{"compound": "Mg₄Zn₃O₇", "space_group": "P6₃, #173", "system": "Hᵢ", "method": "the study of a defect (r2SCAN, against HSE06's band edges)", "formation energy of the defect with the Fermi level at mid-gap, under growth conditions that favour it [eV]": 0.70}
{"compound": "Rh3SnBi2", "space_group": "P6/mmm", "method": "r2SCAN+rVV10", "magnetic moment [μB/atom]": 0.00}
{"compound": "LiTi₂Ta₂N₅", "space_group": "R-3m, #166", "method": "DFT (r2SCAN)", "calculated energy band gap [eV]": 0.00}
{"compound": "1T-NiTe2", "space_group": "P-3m1", "method": "DFT (r2SCAN)", "modulus of rigidity [GPa]": 20, "elastic modulus [GPa]": 52}